| Compound | Space group | System | Functional | Remark | Result |
|---|---|---|---|---|---|
| ZnO | - | Re replacing Zn (Re_{Zn}), net spin 1 μB at charge +4 and 2 μB at charge +3 | HSE | an unsure charge correction; the carrier changes its orbital on the way; such barriers missed their lab check, and real ones can be far lower | Marcus capture barrier (electron capture at charge +4) 0.54 eV; classical capture barrier from the configuration-coordinate curves (hole capture at charge +3) 0.21 eV; Marcus capture barrier (hole capture at charge +3) 0.20 eV |
| alpha-quartz SiO2 | P3221 | vacancy of Si next to interstitial H, net spin 1 μB at charge 0 and 0 μB at charge -1, in a metastable form at charge 0 and -1 | DD-r²SCAN | such barriers missed their lab check, and real ones can be far lower | Marcus capture barrier (electron capture at charge 0) 2.38 eV; Marcus capture barrier (hole capture at charge -1) 1.47 eV |
| rutile TiO₂ | P4₂/mnm, #136 | H interstitial defect (Hᵢ), net spin 0 μB at charge +1 and 1 μB at charge 0 | HISS | depends on the cell's size; the host also self-traps holes; from an extrapolated curve; such barriers missed their lab check, and real ones can be far lower | Marcus capture barrier (hole capture at charge 0) 1.03 eV |
| Si | - | C-Fe pair (C_{Si}–Feᵢ), net spin 3 μB at charge +1 and 2 μB at charge 0, in a metastable form at charge +1 | DD-r²SCAN | the pair isn't bound at some charges; such barriers missed their lab check, and real ones can be far lower | Marcus capture barrier (electron capture at charge +1) 0.67 eV; Marcus capture barrier (hole capture at charge 0) 0.40 eV |
| GaAs | - | Zn-vacancy pair (Zn_{Ga}–V_{As}), net spin 1 μB at charge -1 and 0 μB at charge -2 | HSE | one charge is never the lowest (negative U); the carrier moves to other atoms on the way, and a lower barrier may exist; one vibration describes it poorly; such barriers missed their lab check, and real ones can be far lower | Marcus capture barrier (hole capture at charge -2) 0.23 eV |
| ordered Hf₀.₅Zr₀.₅O₂ | Pc, #7 | Si-vacancy pair (Si_{Hf}–V_{O}), on the O site with 2 Hf + 1 Zr neighbours at a mean 2.11 Å, net spin 0 μB at charge 0 and 1 μB at charge -1, in a metastable form at charge 0 | DD-r²SCAN | one vibration describes it poorly; such barriers missed their lab check, and real ones can be far lower | Marcus capture barrier (electron capture at charge 0) 0.01 eV |
| AlN | - | Na replacing Al (Na_{Al}), net spin 1 μB at charge -1 and 0 μB at charge -2 | HSE | the carrier changes its orbital on the way; such barriers missed their lab check, and real ones can be far lower | Marcus capture barrier (hole capture at charge -2) 0.43 eV |
| 4H-SiC | - | complex formed by vanadium replacing Si and a C vacancy, on the hexagonal site of C and the quasi-cubic site of Si, net spin 1 μB at charge +2 and 2 μB at charge +1, in a metastable form at charge +1 | HISS | such barriers missed their lab check, and real ones can be far lower | Marcus capture barrier (hole capture at charge +1) 0.00 eV |
| rhombohedral AlLaO₃ | R3̄c, #167 | Cu replacing Al (Cu_{Al}), net spin 2 μB at charge 0 and 1 μB at charge -1 | DD-r²SCAN | such barriers missed their lab check, and real ones can be far lower | Marcus capture barrier (electron capture at charge 0) 1.60 eV; classical capture barrier from the configuration-coordinate curves (hole capture at charge -1) 0.50 eV; Marcus capture barrier (hole capture at charge -1) 0.39 eV |
| Ge | - | As-vacancy complex (As_{Ge}–V_{Ge}), net spin 0 μB at charge -1 and 1 μB at charge -2 | HISS | the spin is unsure; other motions may carry the capture; such barriers missed their lab check, and real ones can be far lower | Marcus capture barrier (hole capture at charge -2) 0.48 eV |
| cubic BAs | F4̄3m, #216 | Cr replacing B (Cr_{B}), net spin 2 μB at charge +1 and 3 μB at charge 0 | HISS | may be a broken-symmetry spin state; such barriers missed their lab check, and real ones can be far lower | Marcus capture barrier (hole capture at charge 0) 0.02 eV |
| zinc-blende GaP | F-43m | P on Ga's site, net spin 0 μB at charge +2 and 1 μB at charge +1 | HISS | other motions may carry the capture; such barriers missed their lab check, and real ones can be far lower | Marcus capture barrier (electron capture at charge +2) 0.23 eV |
| ZnGaInO₄ | P2/m, #10 | Zn-vacancy pair (Zn_{Ga}–V_{Ga}), with its cations ordered, net spin 4 μB at charge +2 and 3 μB at charge +1 | r²SCAN | the same atoms are lower as another defect; one charge would lose its carrier to a band; depends on the cell's size; from an extrapolated curve; such barriers missed their lab check, and real ones can be far lower | Marcus capture barrier (electron capture at charge +2) 2.44 eV; Marcus capture barrier (hole capture at charge +1) 0.30 eV |
| BN | F4̄3m, #216 | vanadium replacing B, net spin 2 μB at charge 0 and 3 μB at charge -1 | DD-r²SCAN | such barriers missed their lab check, and real ones can be far lower | Marcus capture barrier (electron capture at charge 0) 0.03 eV |
| C | Fd3̄m, #227 | As-vacancy complex (As_{C}–V_{C}), net spin 2 μB at charge +1 and 1 μB at charge 0 | HISS | other motions may carry the capture; such barriers missed their lab check, and real ones can be far lower | Marcus capture barrier (hole capture at charge 0) 0.58 eV |
| c-In₂O₃ | - | Ag replacing In (Ag_{In}), on the In site with 6 O neighbours at a mean 2.18 Å, net spin 0 μB at charge +2 and 1 μB at charge +1 | DD-r²SCAN | a lower electronic state was found; such barriers missed their lab check, and real ones can be far lower | Marcus capture barrier (electron capture at charge +2) 0.77 eV |